Calculated properties

Ru7B3 in P6_3mc, hexagonal, O at an interstitial site (O_i)
functional: r2SCAN meta-GGA
binding energy E_b of one inserted O atom: -0.73 eV
relaxation volume of one O interstitial: 11.0 Å^3
net cell magnetic moment change ΔM for one added O atom: 0.00 μB

HgZn2O3 in Fdd2, orthorhombic, O interstitial (O_i)
functional: r2SCAN meta-GGA
binding energy E_b of one inserted O atom: -1.28 eV
relaxation volume of one O interstitial: 10.3 Å^3
net cell magnetic moment change ΔM for one added O atom: 0.00 μB

Ca2Nd2FeNb3O14 in P2/c, interstitial O
functional: r2SCAN+U
remark: 4f moments left out
binding energy E_b of one inserted O atom: -0.70 eV
relaxation volume of one O interstitial: 6.9 Å^3
net cell magnetic moment change ΔM for one added O atom: 0.00 μB
magnitude of the relaxation volume of a single O interstitial: 6.87 Å^3

Hf5CN4 in R-3m, rhombohedral, O at an interstitial site (O_i)
functional: r2SCAN meta-GGA
binding energy E_b of one inserted O atom: 1.18 eV
relaxation volume of one O interstitial: 12.2 Å^3
net cell magnetic moment change ΔM for one added O atom: 0.00 μB

RuSi2 in Cmce, orthorhombic, O at an interstitial site (O_i)
functional: r2SCAN meta-GGA
binding energy E_b of one inserted O atom: 1.08 eV
relaxation volume of one O interstitial: 11.2 Å^3
net cell magnetic moment change ΔM for one added O atom: 0.00 μB

Ag17In9 in Cm, monoclinic, O at an interstitial site (O_i)
functional: r2SCAN meta-GGA
binding energy E_b of one inserted O atom: 1.69 eV
relaxation volume of one O interstitial: 8.8 Å^3
net cell magnetic moment change ΔM for one added O atom: 0.00 μB

BaCoO2 in P3_121, trigonal, O interstitial (O_i)
functional: r2SCAN+U
binding energy E_b of one inserted O atom: 1.61 eV
relaxation volume of one O interstitial: 2.7 Å^3
net cell magnetic moment change ΔM for one added O atom: 0.00 μB

Hf4GaC2 in Cmcm, orthorhombic, O at an interstitial site (O_i)
functional: r2SCAN meta-GGA
binding energy E_b of one inserted O atom: 4.43 eV
relaxation volume of one O interstitial: 7.8 Å^3
net cell magnetic moment change ΔM for one added O atom: 0.00 μB

Nb3B2 in P4/mbm, interstitial O
functional: r2SCAN meta-GGA
binding energy E_b of one inserted O atom: 1.38 eV
relaxation volume of one O interstitial: 7.5 Å^3
net cell magnetic moment change ΔM for one added O atom: 0.00 μB

Nb3Te in Pm-3n, interstitial O
functional: r2SCAN meta-GGA
binding energy E_b of one inserted O atom: 2.40 eV
relaxation volume of one O interstitial: 13.9 Å^3
net cell magnetic moment change ΔM for one added O atom: 0.00 μB

Ta3Si in P42/n, interstitial O
functional: r2SCAN meta-GGA
binding energy E_b of one inserted O atom: 2.57 eV
relaxation volume of one O interstitial: 9.1 Å^3
net cell magnetic moment change ΔM for one added O atom: 0.00 μB

Cd3Se2S in Cc, interstitial O
functional: r2SCAN+rVV10
binding energy E_b of one inserted O atom: -0.03 eV
relaxation volume of one O interstitial: 12.2 Å^3
net cell magnetic moment change ΔM for one added O atom: 0.00 μB

Hf2TiN3 in I4/mmm, tetragonal, O at an interstitial site (O_i)
functional: r2SCAN meta-GGA
remark: with the framework broken
binding energy E_b of one inserted O atom: 0.86 eV

Co5Ga in C2/m, monoclinic, O at an interstitial site (O_i)
functional: r2SCAN meta-GGA
binding energy E_b of one inserted O atom: 0.49 eV
relaxation volume of one O interstitial: 9.1 Å^3
net cell magnetic moment change ΔM for one added O atom: -0.01 μB

L12 trinickel silicide, O at an interstitial site (O_i)
functional: r2SCAN meta-GGA
binding energy E_b of one inserted O atom: -0.98 eV
relaxation volume of one O interstitial: 12.4 Å^3
net cell magnetic moment change ΔM for one added O atom: 3.52 μB

rock salt cadmium monosulfide in Fm-3m, cubic, O at an interstitial site (O_i)
functional: r2SCAN meta-GGA
binding energy E_b of one inserted O atom: 0.61 eV
relaxation volume of one O interstitial: 13.1 Å^3
net cell magnetic moment change ΔM for one added O atom: 0.00 μB

Pd16B3 in C2/c, monoclinic, O at an interstitial site (O_i)
functional: r2SCAN meta-GGA
binding energy E_b of one inserted O atom: -0.84 eV
relaxation volume of one O interstitial: 13.5 Å^3
net cell magnetic moment change ΔM for one added O atom: 0.00 μB

Ba2NiUO6 in Fm-3m, cubic, O interstitial (O_i)
functional: r2SCAN+U
binding energy E_b of one inserted O atom: -1.01 eV
relaxation volume of one O interstitial: 10.9 Å^3
net cell magnetic moment change ΔM for one added O atom: 0.00 μB
magnitude of the relaxation volume of a single O interstitial: 10.94 Å^3

cubic chromium(III) nitride, O at an interstitial site (O_i)
functional: r2SCAN+U
binding energy E_b of one inserted O atom: -1.48 eV
relaxation volume of one O interstitial: 10.7 Å^3
net cell magnetic moment change ΔM for one added O atom: 0.00 μB

orthorhombic indium(III) molybdate, O interstitial (O_i)
functional: r2SCAN meta-GGA
binding energy E_b of one inserted O atom: -1.06 eV
relaxation volume of one O interstitial: -36.2 Å^3
net cell magnetic moment change ΔM for one added O atom: 0.00 μB

ZrTiN2 in R-3m, rhombohedral, O at an interstitial site (O_i)
functional: r2SCAN meta-GGA
binding energy E_b of one inserted O atom: -0.18 eV
relaxation volume of one O interstitial: 12.1 Å^3
net cell magnetic moment change ΔM for one added O atom: 0.00 μB

Ti4GeSi7 in I2_12_12_1, orthorhombic, O at an interstitial site (O_i)
functional: r2SCAN meta-GGA
binding energy E_b of one inserted O atom: 1.27 eV
relaxation volume of one O interstitial: 12.3 Å^3
net cell magnetic moment change ΔM for one added O atom: 0.00 μB

cubic indium monophosphide in F-43m, cubic, O at an interstitial site (O_i)
functional: r2SCAN+rVV10
binding energy E_b of one inserted O atom: 1.34 eV
relaxation volume of one O interstitial: 12.6 Å^3
net cell magnetic moment change ΔM for one added O atom: 0.00 μB

MnP-type IrSi in Pnma, interstitial O
functional: r2SCAN meta-GGA
remark: with the framework broken
binding energy E_b of one inserted O atom: 0.20 eV